[optB88-vdW on rev-vdW-DF2 geometries] bare monoclinic HfO2(001), ordered monolayer of the carboxylic acid C8H8O2 (R-COOH → RCOO* + H*, R = benzyl, H* on a surface anion), 3.79 molecules per nm², 2 per cell (remark: not checked against measurements; the surface may rebuild to a lower form; includes a rearrangement of the surface): reaction energy per molecule relative to the uncoated surface and gas-phase molecules (negative = favorable) = -3.06 eV
[rev-vdW-DF2] unmodified RuAl (110) surface, ordered monolayer of the amine C12H27N (R-NH2 → RNH2*, R = dodecyl), molecules packed at 3.19 per nm², 2 to a cell (remark: not checked against measurements; r2SCAN+rVV10's magnetism here may be an artefact): reaction energy per molecule relative to the uncoated surface and gas-phase molecules (negative = favorable) = -2.05 eV, ΔE_rxn per unit area (vs uncoated surface + gas, negative if exothermic) = -6.5 eV/nm², Φ_bare = 4.97 eV